DFT results

C₆H₈B₂O₄ (space group #2)
functional: r2SCAN+rVV10
remark: doubtful: it includes the strain energy of another functional's geometry
energy of formation: -0.77 eV/atom

Pt₄Ti₃ (space group #139)
functional: PET-OMat-S (machine-learned potential)
energy of formation: -0.83 eV/atom

Cu₂MgSiS₂TeSe (space group #9)
functional: DFT (r2SCAN)
energy of formation: -0.50 eV/atom

Ba3IrO6 (space group Fm-3m)
functional: hybrid DFT (HSE06)
remark: doubtful: it includes the strain energy of another functional's geometry
energy of formation: -1.97 eV/atom

Ni₂Pt₂FeMn (space group #3)
functional: DFT (PBEsol)
energy of formation: -0.09 eV/atom

ZnHg₂MgTe₄ (space group #160)
functional: hybrid DFT (HSE06)
remark: doubtful: it includes the strain energy of another functional's geometry
energy of formation: -0.30 eV/atom

Y6NbO12 (space group R-3)
functional: DFT (PBEsol)
energy of formation: -3.46 eV/atom

WAgLiO₄ (space group #82)
functional: mBEEF
energy of formation: -1.95 eV/atom

Au₉NiAg₂ (space group #12)
functional: optB86b-vdW
remark: doubtful: it includes the strain energy of another functional's geometry
energy of formation: 0.00 eV/atom

Mn₂GeBr₆ (space group #12)
functional: r2SCAN+rVV10
energy of formation: -1.21 eV/atom

Mg3SiS2F6 (space group P-3m1)
functional: rev-vdW-DF2
energy of formation: -2.59 eV/atom

PdPt₃Se₈ (space group #166)
functional: PET-OMAD-S (machine-learned potential)
remark: doubtful: it includes the strain energy of another functional's geometry
energy of formation: -0.36 eV/atom

Ga₃Co₂Ta₃ (space group #189)
functional: PET-OMat-S (machine-learned potential)
energy of formation: -0.22 eV/atom

Ge2Mg2SeTe3 (space group P3m1)
functional: r2SCAN+rVV10
energy of formation: -0.37 eV/atom

K₂SBr₃Cl₃ (space group #42)
functional: SevenNet-0 (machine-learned potential)
remark: doubtful: it relaxed to a cell whose proportions differ from the given one's by over 8%
energy of formation: -1.00 eV/atom

Y4SnPTe2 (space group Imma)
functional: PET-OMAD-S (machine-learned potential)
energy of formation: -1.30 eV/atom

Ga₂HgZnBa (space group #44)
functional: PET-OMAD-S (machine-learned potential)
energy of formation: -0.38 eV/atom

CuMgF₆ (space group #12)
functional: SevenNet-0 (machine-learned potential)
remark: doubtful: it relaxed to a cell whose proportions differ from the given one's by over 8%
energy of formation: -1.85 eV/atom

Ga₂In (space group #139)
functional: RPA@r2SCAN
energy of formation: 0.10 eV/atom

InKCs₂Cl₄ (space group #8)
functional: DFT (r2SCAN)
energy of formation: -1.89 eV/atom

As2S2Se (space group Immm)
functional: DFT (PBEsol)
energy of formation: -0.05 eV/atom

Zn₃SrBa₃F₁₄ (space group #157)
functional: TM
remark: doubtful: it includes the strain energy of another functional's geometry
energy of formation: -3.32 eV/atom

Zn₂IrSc₃ (space group #139), I4/mmm chemical order, 67% hetero-pairs
functional: MS1
remark: doubtful: it includes the strain energy of another functional's geometry
energy of formation: -0.63 eV/atom

Al2B2P3N (space group P3m1)
functional: DFT (r2SCAN)
energy of formation: -0.56 eV/atom

PdIr₂Zr (space group #123)
functional: vdW-DF-cx
energy of formation: -0.71 eV/atom

ZnPtHfMg (space group #111)
functional: PET-OMat-S (machine-learned potential)
energy of formation: -0.62 eV/atom

Sc₃MgO (space group #65)
functional: revTPSS
remark: doubtful: it includes the strain energy of another functional's geometry
energy of formation: -1.25 eV/atom

Ru₅W (space group #189)
functional: MACE-MPA-0 (machine-learned potential)
energy of formation: -0.03 eV/atom

RuIr (space group #141)
functional: PET-OMat-S (machine-learned potential)
energy of formation: -0.02 eV/atom

Al₄ZnAs₄Te (space group #160)
functional: SG4
energy of formation: -0.33 eV/atom

ScNbO4 (space group I41/amd)
functional: DFT (r2SCAN)
energy of formation: -3.23 eV/atom

C10H12As2 (space group P-1)
functional: PET-OMat-S+D3(BJ) (machine-learned potential)
energy of formation: 0.03 eV/atom